{"formula": "(011)-oriented orthorhombic K2ZrO3 surface", "sg": "Pnma", "xc": "r2SCAN", "surface energy [J/m²]": 0.42}
{"formula": "(001)-oriented orthorhombic KLi2As surface", "sg": "Pmmn", "xc": "r2SCAN", "surface energy [J/m²]": 0.39}
{"formula": "(11-24)-oriented hexagonal TiAuAl surface", "sg": "P63/mmc", "xc": "r2SCAN", "surface energy [J/m²]": 1.61}
{"formula": "K3SbS3", "sg": "P213", "case": "(110) surface", "xc": "r²SCAN+rVV10", "surface energy [J/m²]": 0.34}
{"formula": "Cd2ZnSe3", "sg": "Cmc21", "case": "(100) surface", "xc": "r²SCAN+rVV10", "surface energy [J/m²]": 0.46}
{"formula": "(11-26)-oriented rhombohedral Mg2RhCu3 surface", "sg": "R-3m", "xc": "r2SCAN", "surface energy [J/m²]": 1.54}
{"formula": "(211)-oriented cubic K2Sn2O3 surface", "sg": "I213", "xc": "r²SCAN+rVV10", "surface energy [J/m²]": 0.71}
{"formula": "(100)-oriented tetragonal Cu2ZnCl4 surface", "sg": "I-42m", "xc": "r2SCAN", "surface energy [J/m²]": 0.15}
{"formula": "NbMnSi", "sg": "P-62m", "case": "(11-21) surface", "xc": "r2SCAN", "surface energy [J/m²]": 2.23}
{"formula": "Ba4FeNbO8", "sg": "P21/c", "case": "(100) surface", "xc": "r²SCAN+U", "surface energy [J/m²]": 0.62}
{"formula": "(0001)-oriented hexagonal Zr5Sn4 surface", "sg": "P63/mcm", "xc": "r2SCAN", "surface energy [J/m²]": 1.53}
{"formula": "(103)-oriented tetragonal CdMn2O4 surface", "sg": "I41/amd", "xc": "r2SCAN", "surface energy [J/m²]": 0.92}
{"formula": "(101)-oriented tetragonal BaSrCu2O4 surface", "sg": "P4/mmm", "xc": "r2SCAN", "surface energy [J/m²]": 0.92}
{"formula": "(11-23)-oriented rhombohedral Y4Mg3Tl surface", "sg": "R-3m", "xc": "r2SCAN", "surface energy [J/m²]": 1.13}
{"formula": "B4C", "sg": "Cm", "case": "(021) surface", "xc": "r²SCAN+rVV10", "remark": "may be polar", "surface energy [J/m²]": 3.65}
{"formula": "Nb4CoSi", "sg": "P4/mcc", "case": "(111) surface, no spin", "xc": "PBEsol", "surface energy [J/m²]": 2.80}